Computed values

## free-standing α-PbO2-type (Pbcn) GeO2(001) slab with 4 cation layers, indexing cell: 4.3 × 5.3 × 4.8 Å, adsorbates: none
r²SCAN+rVV10 results
remark: not checked against measurements; it may have no barrier to the lower form; only metastable
mean metal–ligand bond distance ⟨d⟩ in metal layer 1 numbered from the surface and averaged over the two faces: 1.807 angstrom
mean metal–ligand bond distance ⟨d⟩ in metal layer 2 numbered from the surface and averaged over the two faces: 1.887 angstrom